First-principles data

[r2SCAN+rVV10//rev-vdW-DF2] reaction MoCp2* → Mo(cyclo[CCHCHCHCH])(Cp)* + H* on Mo(111) (remark: the same calculation in rev-vdW-DF2 missed its lab check): activation barrier from the adsorbed reactant = 0.77 eV
[optB88-vdW//rev-vdW-DF2] the reaction cyclo[C(CH2CH3)CH2CH2CH2CH2CH2]* → cyclo[C(CH2CH3)CH2CH2CH2CH2CH]* + H* on Ru(10-15) (remark: the same calculation in rev-vdW-DF2 missed its lab check): activation barrier from the adsorbed reactant = 0.24 eV
[r2SCAN+rVV10//rev-vdW-DF2] CCHCHCHCCHC(ads) → CHCCHCHCHC(ads) + C(ads) on Rh(211) (remark: the same calculation in rev-vdW-DF2 missed its lab check; the slab's lower magnetic state isn't used): activation barrier from the adsorbed reactant = 1.32 eV
[RPBE//rev-vdW-DF2] the reaction CCHCH2CHCCCH2CO* → CH2CCCHCH2CHC* + CO* on Ir(111): activation barrier from the adsorbed reactant = 0.78 eV